crystal  case  theory  remark  result
amorphous indium-gallium oxide (1:2 In:Ga)  O atom (bonded to 2 In and 1 Ga; 3.93 Å from the defect) at an O vacancy (charge 0; the missing O was bonded to 2 In and 2 Ga; nearest metals Ga at 1.8 Å, In at 1.8 Å, Ga at 2.2 Å, In at 2.8 Å and Ga at 3.5 Å)  HSE06 on r2SCAN geometries  such values missed their lab check; a learned potential made the glass; includes a lasting rearrangement of the glass  oxygen-17 quadrupolar coupling C_Q 6.29 MHz
H_i near the interface of nitrided SiO₂ with polar-face 4H-SiC  2.1 Å into the 4H-SiC from interface 2, the C face, (000-1), of 4H-SiC against nitrided SiO2, bonded to 1 C at charge +1, bonded to 1 C at charge -1, Fermi level at the VBM of 4H-SiC, against H2 molecules  HISS  one site in one model; not checked against measurements  E_form(q = +1) -0.63 eV; E_form(q = 0) 0.73 eV; E_form(q = -1) 2.69 eV
amorphous In-Ga-Zn oxide (In:Ga:Zn = 1:2:1)  O atom (bonded to 2 Ga and 1 Zn at 1.83 to 1.90 Å), defect-free, quenched sample 4  LAK on r2SCAN geometries  such values missed their lab check; a learned potential made the glass  oxygen-17 quadrupolar coupling C_Q 5.19 MHz
α-cristobalite SiO₂(101) slab with single (Q3) silanols at a coverage of 4.9 nm⁻²  C atom (in C8H11O2Si; bonded to H and 2 C; one of 5 alike) of the adsorbed product of the step O-H* + SiPh(OMe)3 → O-SiPh(OMe)2* + MeOH, coverage 0.61 per nm²  PBEsol ΔSCF on r2SCAN+rVV10 geometries  its lab check passed, but had no case like this; the product may have lower forms  BE(C 1s) relative to E_vac of the surface prior to adsorption (single-line experimental calibration) 290.44 eV